According to PBE, HfSiC2 [R3m] (remark: doubtful) has a mh* (harmonic average over directions) of 1.348 m_0.
According to r2SCAN, Cs2Sn2Cl3Br3 [Pmm2] ((001) plane strained biaxially by +2.4%) has a mh* (harmonic average over directions) of 0.181 m_0, an energy difference ΔE with respect to the unstrained lattice of 3.580 meV per atom and a mean in-plane stress σ∥ (positive = tensile) of 0.592 GPa.
According to PBE, 19H-carborundum ((0001) plane strained biaxially by +2.4%) has a mh* (harmonic average over directions) of 0.530 m_0 and a mean in-plane stress σ∥ (positive = tensile) of 12.55 GPa. Experiment gives unstrained SiC (phase not stated) a hole mass of 1 m_e (mean value).
According to PBEsol, Pb2HfTiO6 [I4mm] (at 5 gigapascals) has a mh* (harmonic average over directions) of 0.468 m_0.
According to PBEsol, lead hafnium oxide (PbHfO3) [Amm2] ((100) plane strained biaxially by +2.4%) has a mh* (harmonic average over directions) of 0.583 m_0, an energy difference ΔE with respect to the unstrained lattice of 12.78 meV per atom and a mean in-plane stress σ∥ (positive = tensile) of 5.761 GPa.
According to PBE, Li2InCl5 [I4/m] (remark: doubtful) has a mh* (harmonic average over directions) of 3.775 m_0.
According to vdW-DF-C09, Cd3SSe2 [Cm] (-1.5% uniaxial strain along [001]) has a mh* (harmonic average over directions) of 0.272 m_0.
According to GFN1-xTB (tight binding), brookite titanium(IV) oxide (+1% biaxial strain parallel to (001), zero out-of-plane strain) has a mh* (harmonic average over directions) of 2.708 m_0, an energy difference ΔE with respect to the unstrained lattice of 1.984 meV per atom and a mean in-plane stress σ∥ (positive = tensile) of 3.231 GPa. Measurements on unstrained TiO2 (anatase, I41/amd) find a hole mass of 0.8 m_e (298 K).
At the r2SCAN level, ordered InTe0.5Se0.5 [R3m] shows a mh* (harmonic average over directions) of 0.133 m_0.
At the rev-vdW-DF2 level, Zr2TiS6 [C2/m] shows a mh* (harmonic average over directions) of 0.625 m_0.
According to PBEsol, ordered Mg0.5Zn0.5Se [R3m] has a mh* (harmonic average over directions) of 0.309 m_0, a Voigt–Reuss–Hill shear modulus of 19.97 GPa, a Hill Young's modulus EH of 53.47 GPa, an elastic constant C11 of 87.63 GPa and an elastic constant C12 of 40.65 GPa.
According to PBEsol, YSc2InN4 [I4/mmm] (remark: doubtful) has a mh* (harmonic average over directions) of 0.434 m_0.